Calculated properties

TaNbCr3Co (space group P2/m) / r²SCAN / density of states within about 0.4 eV of the Fermi energy 0.832 states/eV per atom / spin polarization near the Fermi level -6.26 % / largest on-site spin moment 1.621 μB
SnGe2C3Si2 (space group P1) / LDA / formation energy 0.40 eV atom⁻¹
Sc2PAs (space group R-3m), (11-20) surface, 5.6 Å film / r²SCAN / density of states within about 0.2 eV of the Fermi energy 0.355 states/eV per atom
Sc6CN2 (space group C2/m), (100) slab, 20.6 Å film / LDA (remark: doubtful: it includes the strain energy of another functional's geometry) / specific surface energy 1.43 J/m^2